| formula | symmetry | system | method | remark | result |
|---|---|---|---|---|---|
| amorphous In-Ga oxide (In:Ga = 1:2) | - | O atom (of those within 4 Å) whose 1s level changes most at an O vacancy holding one H (charge +1) | LAK ΔSCF on r2SCAN geometries | not checked against measurements; a learned potential made the glass; without the cell's charged background, about 0.2 eV higher per unit of positive charge; some sites aren't minima in HSE06; some sites include a lasting rearrangement of the glass | O 1s ⟨ΔEb⟩ over 24 sites (zero at the mean O binding energy of the film without defects) 0.27 eV; O 1s chemical shift with respect to the average O 1s binding energy in the defect-free film, lowest of 24 sites -1.05 eV; highest of 24 site-resolved oxygen 1s binding-energy shifts, with the oxygen mean in the defect-free film taken as zero 1.08 eV; O 1s BE shift vs. the defect-free film's O mean (average of the 6 sites with 3 Ga as bonded neighbors) 0.49 eV; O 1s core-level binding energy shift relative to the O average in the defect-free film, averaged over the 3 sites bonded to 2 In and 1 Ga -0.25 eV; O 1s core-level binding energy shift relative to the O average in the defect-free film, averaged over the 3 sites bonded to 2 In and 2 Ga 0.25 eV |
| Si(110)/SiO2/HfO2 stack | - | O atom (bonded to 1 Si at 1.63 Å and 2 Hf at 2.10 to 2.40 Å; 2.3 Å from the defect's centre; 0.3 Å into the amorphous HfO2 from the SiO2/HfO2 interface nearest the channel's upper face) at an O vacancy (charge 0; 0.9 Å into the amorphous HfO2 from the SiO2/HfO2 interface nearest the channel's upper face) in a stack | HSE06 ΔSCF | atoms' shifts narrowly missed their lab check; one small model of the interface; includes this model's interface dipole | O 1s CLS vs. the average BE in the interior of the defect-free a-SiO2 layer atop the channel -0.48 eV |
| a-HfO2/a-InGaZn4O7 stack | - | O atom (bonded to 1 H at 0.98 Å, 1 Ga at 1.99 Å and 1 In at 2.20 Å; bonded to the added H; 5.3 Å into the amorphous InGaZn4O7 from the interface) at Al on Zn's site with added H (charge +2; 3.6 Å into the amorphous InGaZn4O7 from the interface) in a stack | r2SCAN ΔSCF on HSE06 geometries | atoms' shifts narrowly missed their lab check; one small model of the interface | O 1s CLS vs. mean BE inside defect-free a-InGaZn4O7 1.96 eV |
| a-HfO2/a-InGaZnO4 stack | - | O atom (bonded to 3 Hf at 2.00 to 2.28 Å; 2.4 Å from the defect's centre; 4.5 Å into the amorphous HfO2 from the interface) at an O vacancy (charge +2; 3.7 Å into the amorphous HfO2 from the interface) in a stack | r2SCAN ΔSCF on HSE06 geometries | atoms' shifts narrowly missed their lab check; one small model of the interface; includes a wider rearrangement of the stack | XPS binding-energy shift of O 1s from the same atom's defect-free value 0.68 eV |
| amorphous 3:2:1 indium-gallium-zinc oxide | - | O atom (neighbours Ga at 1.84 Å (which has 4 O), Ga at 2.08 Å (6 O), In at 2.13 Å (4 O), In at 2.39 Å (6 O)), quenched sample no. 5, free of defects | LAK ΔSCF on r2SCAN geometries | not checked against measurements; a learned potential made the glass | O 1s core-level binding energy shift relative to the O average in the defect-free film 0.58 eV |
| a-GaZnO (Ga:Zn = 5:1) | - | O atom (neighbours Ga at 1.88 Å (which has 5 O), Ga at 1.88 Å (5 O), Ga at 1.93 Å (5 O); 3.79 Å from the defect) at interstitial H (charge -1; as H on metal; nearest metals Ga at 1.6 Å, Ga at 2.1 Å, Ga at 2.5 Å, Ga at 3.0 Å and Ga at 3.7 Å) | HSE06 ΔSCF on r2SCAN geometries | not checked against measurements; a learned potential made the glass; usually not the lowest form at this charge; includes a lasting rearrangement of the glass; without the cell's charged background, about 0.2 eV higher per unit of positive charge | O 1s core-level binding energy shift relative to the O average in the defect-free film -0.94 eV |
| hexagonal lanthanum sesquioxide | P-3m1, no. 164 | hafnium atom occupying a lanthanum lattice site paired with an oxygen monovacancy, charge +1, on the O site with 6 La at 2.73 Å, atom: O with 1 Hf at 2.20 Å, 4 La at 2.67 to 2.79 Å and 2 O at 2.75 to 2.78 Å, 2.2 Å from the defect | r2SCAN ΔSCF | such values missed their lab check | oxygen 1s core-electron binding energy minus its value at the same site in the defect-free lattice 0.28 eV; O 1s core-level binding energy shift relative to the average over O sites in the perfect crystal 0.01 eV; initial-state term of ΔEB(O 1s) (defective minus perfect crystal, same site) 0.25 eV; ΔEB(O 1s) due to final-state effects (vs. the same site in the pristine host) 0.03 eV |
| monoclinic HfO2(010) between Mo(110) electrodes with 5.6 more O per nm² | - | O atom (bonded to 1 Mo at 1.93 Å and 1 Hf at 1.98 Å with an angle of 111°; 2.4 Å from the defect's centre; 2.0 Å into the monoclinic HfO2(010) from the electrode's outer plane) at interstitial H (4.1 Å into the monoclinic HfO2(010) from the electrode's outer plane) in a stack | r2SCAN ΔSCF | atoms' shifts narrowly missed their lab check; one small model of the interface; includes a wider rearrangement of the stack; atoms move off their sites | XPS binding-energy shift of O 1s from the same atom's defect-free value -1.26 eV |
| amorphous SiO2 on amorphous InGaZnO4 (model 2) | - | O atom (bonded to 1 H at 0.97 Å, 2 Zn at 2.00 to 2.10 Å and 1 In at 2.24 Å; bonded to the added H; 2.6 Å into the amorphous InGaZnO4 from the interface) at an O vacancy with added H and F (charge +2; 0.9 Å into the amorphous InGaZnO4 from the interface) in a stack | PBEsol ΔSCF on HSE06 geometries | atoms' shifts narrowly missed their lab check; one small model of the interface | XPS binding-energy shift of O 1s from the same atom's defect-free value 2.79 eV; O 1s chemical shift due to initial-state effects, relative to the same atom in the defect-free system 2.10 eV; final-state term of ΔEB(O 1s) relative to the same atom in the defect-free model 0.69 eV |
| metal-insulator-metal stack (monoclinic HfO2(001), Ti3AlC(001) electrodes) | - | O atom (bonded to 3 Hf at 2.06 to 2.36 Å and 1 Ti at 2.26 Å; 3.9 Å from the defect's centre; 3.1 Å into the monoclinic HfO2(001) from the electrode's outer plane) at Cl on C's site (0.8 Å into the electrode from the electrode's outer plane) in a stack | r2SCAN ΔSCF | atoms' shifts narrowly missed their lab check; one small model of the interface; includes a wider rearrangement of the stack; the stack's own moments are left out | XPS binding-energy shift of O 1s from the same atom's defect-free value 0.21 eV |
| amorphous InGaZnO4 cooled from the melt at 270 K/ps | - | O atom (of a hydroxyl; neighbours In at 2.15 Å (which has 5 O), Zn at 2.30 Å (5 O), In at 2.42 Å (5 O); H at 0.974 Å; 0.97 Å from the defect) at interstitial H (charge +1; as a hydroxyl; nearest metals Zn at 2.6 Å, In at 2.6 Å, In at 2.7 Å, Zn at 2.9 Å and Ga at 3.2 Å) | r2SCAN ΔSCF | a learned potential made the glass; includes a lasting rearrangement of the glass; without the cell's charged background, about 0.2 eV higher per unit of positive charge | O 1s core-level binding energy shift relative to the O average in the defect-free film 1.17 eV |
| bare Cu(111) | - | O atom (bonded to C and Hf, and to Cu of the surface; one of 2 alike) of intact adsorbed Hf(OtBu)4, coverage 0.67 per nm² | RPBE ΔSCF on r2SCAN+rVV10 geometries | not checked against measurements | core-level O 1s binding-energy shift (relative to O bonded to C and Hf in gaseous Hf(OtBu)4, after adding the adsorbate-free surface's work function) -0.80 eV |
| amorphous In2O3 (a-In2O3) | - | O atom (neighbours In at 2.07 Å (which has 5 O), In at 2.12 Å (6 O), In at 2.20 Å (5 O); 2.66 Å from the defect) at interstitial H (charge -1; as H on metal; nearest metals In at 1.8 Å, In at 2.0 Å, In at 2.9 Å, In at 3.1 Å and In at 3.1 Å) | LAK ΔSCF on r2SCAN geometries | not checked against measurements; a learned potential made the glass; usually not the lowest form at this charge; includes a lasting rearrangement of the glass; without the cell's charged background, about 0.2 eV higher per unit of positive charge | O 1s core-level binding energy shift relative to the O average in the defect-free film -0.35 eV |
| amorphous 2:3:1 indium-gallium-zinc oxide | - | O atom (of a hydroxyl; neighbours Ga at 1.87 Å (which has 4 O), In at 2.26 Å (5 O), In at 2.45 Å (5 O); H at 1.032 Å; 1.03 Å from the defect) at interstitial H (charge -1; as a hydroxyl; nearest metals Ga at 2.3 Å, Ga at 2.4 Å, In at 2.7 Å, In at 2.8 Å and In at 3.0 Å) | HSE06 ΔSCF on r2SCAN geometries | a learned potential made the glass; metals trap two of the electrons, and in HSE06 such forms are almost never as stable as charge +1; includes a lasting rearrangement of the glass; without the cell's charged background, about 0.2 eV higher per unit of positive charge | O 1s core-level binding energy shift relative to the O average in the defect-free film 1.36 eV |
| SiO2/strained-Si0.5Ge0.5(001) (in-plane lattice constant of Si) | - | O atom (bonded to 1 Si at 1.53 Å; 0.0 Å from the defect's centre; 5.5 Å into the amorphous SiO2 from the interface) at an O dangling bond (backed by one Si) (charge -1; 5.5 Å into the amorphous SiO2 from the interface) in a stack | r2SCAN ΔSCF on HSE06 geometries | atoms' shifts narrowly missed their lab check; one small model of the interface; the alloy is an ordered stand-in | XPS binding-energy shift of O 1s from the same atom's defect-free value -5.19 eV |
| cubic Y2O3 | Ia-3 | vacancy of O next to interstitial H, charge +1, atom: O with 4 Y at 2.18 to 2.35 Å, 4.6 Å from the defect | PBEsol ΔSCF on r2SCAN geometries | such values missed their lab check; the H fills the vacancy | ΔEB(O 1s) relative to the perfect crystal 0.42 eV |
| a-La2O3/a-HfO2 stack | - | O atom (bonded to 4 La at 2.25 to 3.15 Å; 6.3 Å from the defect's centre; 4.9 Å into the amorphous La2O3 from the other interface) at an O vacancy (charge +2; 3.5 Å into the amorphous La2O3 from the interface) in a stack | HSE06 ΔSCF | atoms' shifts narrowly missed their lab check; one small model of the interface; includes a wider rearrangement of the stack | XPS binding-energy shift of O 1s from the same atom's defect-free value 0.18 eV |
| a-HfO2/a-In2O3 stack | - | O atom (bonded to 1 H at 0.97 Å and 2 In at 2.11 to 2.20 Å; bonded to the added H; 3.0 Å into the amorphous In2O3 from the interface) at an In vacancy with added 3 H (charge 0; 3.4 Å into the amorphous In2O3 from the interface) in a stack | PBEsol ΔSCF on HSE06 geometries | atoms' shifts narrowly missed their lab check; one small model of the interface; includes a wider rearrangement of the stack | XPS binding-energy shift of O 1s from the same atom's defect-free value 1.76 eV; O 1s chemical shift due to initial-state effects, relative to the same atom in the defect-free system 0.87 eV; final-state term of ΔEB(O 1s) relative to the same atom in the defect-free model 0.89 eV |
| monoclinic HfO2(010) between W(110) electrodes with 5.6 more O per nm² | - | O atom (bonded to 1 Hf at 2.06 Å and 3 W at 2.08 to 2.19 Å; 2.9 Å from the defect's centre; 1.3 Å outside the electrode's outer plane) at C on O's site (1.5 Å outside the electrode's outer plane) in a stack | LAK ΔSCF on r2SCAN geometries | atoms' shifts narrowly missed their lab check; one small model of the interface | XPS binding-energy shift of O 1s from the same atom's defect-free value 0.10 eV |
| a-Al2O3/a-InGaZn4O7 stack | - | O atom (bonded to 3 Zn at 1.90 to 2.04 Å and 1 Sn at 2.09 Å; bonded to the added Sn; 6.2 Å into the amorphous InGaZn4O7 from the other interface) at Sn on Zn's site with added H (charge +3; 6.2 Å into the amorphous InGaZn4O7 from the interface) in a stack | r2SCAN ΔSCF on HSE06 geometries | atoms' shifts narrowly missed their lab check; one small model of the interface; includes a wider rearrangement of the stack | O 1s CLS vs. mean BE inside defect-free a-InGaZn4O7 1.40 eV |
| rutile germanium(IV) oxide | - | arsenic atom occupying a germanium lattice site paired with an oxygen monovacancy, charge -1, atom: O with 2 Ge at 1.85 to 1.86 Å and 1 As at 2.01 Å, 2.0 Å from the defect | HSE06 ΔSCF on r2SCAN geometries | such values missed their lab check | ΔEB(O 1s) relative to the perfect crystal -0.97 eV |
| monoclinic zirconium(IV) oxide | P21/c, no. 14 | carbon atom occupying an oxygen lattice site paired with a magnesium atom occupying a zirconium lattice site, charge -2, on the O site with 3 Zr at 2.05 to 2.16 Å, atom: O with 2 Zr at 2.01 to 2.14 Å and 1 Mg at 2.06 Å, 2.1 Å from the defect | r2SCAN ΔSCF | such values missed their lab check | oxygen 1s core-electron binding energy minus its value at the same site in the defect-free lattice -0.74 eV; O 1s core-level binding energy shift relative to the average over O sites in the perfect crystal -0.97 eV; initial-state term of ΔEB(O 1s) (defective minus perfect crystal, same site) -0.75 eV; ΔEB(O 1s) due to final-state effects (vs. the same site in the pristine host) 0.01 eV |
| N-incorporated SiO2 on the polar surfaces of 4H-SiC | - | O atom (bonded to 2 Si at 1.63 to 1.64 Å with an angle of 119°; 3.6 Å from the defect's centre; 0.9 Å into the amorphous SiO2 from the interface at the Si face (0001) of 4H-SiC) at interstitial H (charge -1; 3.1 Å into the amorphous SiO2 from the interface at the Si face (0001) of 4H-SiC) in a stack | r2SCAN ΔSCF on HSE06 geometries | atoms' shifts narrowly missed their lab check; one small model of the interface | XPS binding-energy shift of O 1s from the same atom's defect-free value -0.41 eV |
| Si(001) with an overlayer of SiO2 | - | O atom (bonded to 1 Si at 1.59 Å and 1 Sb at 1.92 Å with an angle of 170°; bonded to the added Sb; 3.8 Å into the amorphous SiO2 from the interface) at a Si dangling bond (backed by three O) with Sb in place of the Si (charge 0; 3.0 Å into the amorphous SiO2 from the interface) in a stack | PBEsol ΔSCF on HSE06 geometries | atoms' shifts narrowly missed their lab check; one small model of the interface | XPS binding-energy shift of O 1s from the same atom's defect-free value -0.90 eV; O 1s chemical shift due to initial-state effects, relative to the same atom in the defect-free system -0.30 eV; final-state term of ΔEB(O 1s) relative to the same atom in the defect-free model -0.60 eV |